DFT results

When a surface Pt atom (bonded to 9 Pt, and to 2 C of the adsorbate; 0.2 Å above the adsorbate-free surface's top heavy atom) beside intact adsorbed hexafluoroacetylacetone (enol) on bare (111)-oriented platinum surface (θ = 0.94 nm⁻²) is calculated with PBEsol ΔSCF on r2SCAN+rVV10 geometries (remark: its lab check passed, but had no case like this), the EB(Pt 4f7/2) (EF = 0, calibrated to one experimental line) is 71.52 eV and the ΔBE(Pt 4f7/2) vs. the substrate peak is 0.46 eV.